Calculated properties

[B2GP-PLYP-D3(BJ)//ωB97X-D3(BJ)] gas-phase electron-impact process NbF5·THF + e⁻ → NbF4·THF + F⁺ + 2 e⁻, thf: tetrahydrofuran (remark: not checked against measurements): thermochemical onset at 0 K = 22.82 eV
[ωB97M-V//ωB97X-D3(BJ)] gas-phase ion-pair formation e⁻ + CoCp(NMe3) → Co(NMe3)⁺ + Cp⁻ + e⁻ (remark: not checked against measurements): thermochemical onset at 0 K = 7.35 eV
[r²SCAN-D4//ωB97X-D3(BJ)] the gas-phase dissociative ionization e⁻ + Sc(tBu)Cl2 → ScCl2 + tBu⁺ + 2 e⁻ (remark: not checked against measurements): thermochemical onset at 0 K = 9.31 eV
[r²SCAN-D4//ωB97X-D3(BJ)] gas-phase dissociative ionization e⁻ + AsMe2(NHtBu) → AsMe2⁺ + NHtBu + 2 e⁻ (remark: not checked against measurements): thermochemical onset at 0 K = 10.42 eV
[PBE0-D3(BJ)//ωB97X-D3(BJ)] gas-phase dissociative ionization e⁻ + B(NMe2)2 → B(NMe2) + NMe2⁺ (rearranged) + 2 e⁻ (remark: not checked against measurements): thermochemical onset at 0 K = 9.35 eV
[B2GP-PLYP-D3(BJ)//ωB97X-D3(BJ)] gas-phase dissociative ionization e⁻ + CoCp(CO)(thf) → CoCp(thf)⁺ + CO + 2 e⁻, thf: tetrahydrofuran (remark: not checked against measurements; a ground state's spin is unsure; spin-contaminated): thermochemical onset at 0 K = 6.57 eV
[CCSD(T)//ωB97X-D3(BJ)] gas-phase dipolar dissociation e⁻ + BBr3(py) → BBr2(py)⁺ + Br⁻ + e⁻, py: pyridine (remark: not checked against measurements): thermochemical onset at 0 K = 5.81 eV
[CCSD(T)//ωB97X-D3(BJ)] gas-phase dissociative ionization e⁻ + PMe2(SiMe3) → PMe2⁺ + SiMe3 + 2 e⁻ (remark: not checked against measurements): thermochemical onset at 0 K = 11.04 eV